Computed values

formula	space group	theory	result
NaHf2N3	Cmcm	r2SCAN	distance between the nearest hafnium and nitrogen atoms 2.00 angstrom; distance between the nearest sodium and nitrogen atoms 2.31 angstrom
Zr2VNi4As4	Pm, monoclinic	r2SCAN	distance between the nearest nickel and arsenic atoms 2.34 angstrom; distance between the nearest vanadium and arsenic atoms 2.47 angstrom; distance between the nearest zirconium and nickel atoms 2.70 angstrom
Rh2CuInB	P4/mmm, tetragonal	r2SCAN	distance between the nearest copper and boron atoms 2.00 angstrom; distance between the nearest rhodium and boron atoms 2.05 angstrom; distance between the nearest rhodium and indium atoms 2.87 angstrom
V2Cr6Mn	C2/m, monoclinic	r2SCAN	shortest Cr–Cr distance 2.55 angstrom; distance between the nearest vanadium and chromium atoms 2.55 angstrom; distance between the nearest vanadium and manganese atoms 2.55 angstrom
NiPdGaF6	C2/c	r²SCAN+U	distance between the nearest gallium and fluorine atoms 1.87 angstrom; distance between the nearest nickel and fluorine atoms 1.99 angstrom; distance between the nearest palladium and fluorine atoms 2.27 angstrom
Zr6AgBi2	P-62m	r2SCAN	distance between the nearest zirconium and silver atoms 2.75 angstrom; distance between the nearest zirconium and bismuth atoms 3.02 angstrom
ScCo3Ge2	C2/m, monoclinic	r2SCAN	distance between the nearest cobalt and germanium atoms 2.24 angstrom; shortest Co–Co distance 2.38 angstrom; distance between the nearest scandium and cobalt atoms 2.84 angstrom; distance between the nearest scandium and germanium atoms 2.88 angstrom
Sc2TiO5	Pnma, orthorhombic	r2SCAN	distance between the nearest titanium and oxygen atoms 1.83 angstrom; distance between the nearest scandium and oxygen atoms 2.02 angstrom
VMn3Ru4	Pmmm, orthorhombic	r2SCAN	distance between the nearest vanadium and ruthenium atoms 2.53 angstrom; distance between the nearest manganese and ruthenium atoms 2.58 angstrom
Ni5MnSe8	F-43m	r2SCAN	distance between the nearest nickel and selenium atoms 2.34 angstrom; distance between the nearest manganese and selenium atoms 2.40 angstrom
C10H21ClCuN3Si	P-1, triclinic	r²SCAN+rVV10	distance between the nearest hydrogen and carbon atoms 1.09 angstrom; distance between the nearest nitrogen and carbon atoms 1.33 angstrom; distance between the nearest nitrogen and silicon atoms 1.78 angstrom; distance between the nearest nitrogen and copper atoms 1.85 angstrom; distance between the nearest copper and chlorine atoms 2.09 angstrom
Ag5Au3	Cmmm	r2SCAN	shortest Ag–Ag distance 2.90 angstrom; distance between the nearest silver and gold atoms 2.90 angstrom; shortest Au–Au distance 2.90 angstrom